DFT results

H-decorated V_Ga near the Al₂SiO₅/GaN(0001) interface, 3.5 Å from the Al₂SiO₅/Ga-face GaN(0001) interface (interface 1), on the GaN side by hybrid DFT (HSE06) (remark: one site in one model; the defect moves or rebonds away from this site; includes a wider rearrangement of the stack; an unsure charge correction; not checked against measurements) → binding energy (positive if bound) relative to interstitial H 5.1 Å into the GaN (Fermi level at the VBM of GaN) 0.92 eV, binding energy (positive if bound) relative to interstitial H 5.1 Å into the GaN (Fermi level at mid-gap of GaN) 2.63 eV
an N dangling bond (backed by three Ga) with added H near the interface of HfO2 on GaN(0001), 1.2 Å into the GaN from interface 2, the N face, (000-1), of GaN against HfO2 by DFT (r2SCAN) (remark: one site in one model; a lower structure may be missing; not checked against measurements) → binding energy (positive if bound) relative to interstitial H 5.1 Å into the GaN (Fermi level at the VBM of GaN) 1.61 eV, binding energy (positive if bound) relative to interstitial H 5.1 Å into the GaN (Fermi level at mid-gap of GaN) 1.82 eV, binding energy (positive if bound) relative to interstitial H 5.1 Å into the GaN (Fermi level at the CBM of GaN) 1.82 eV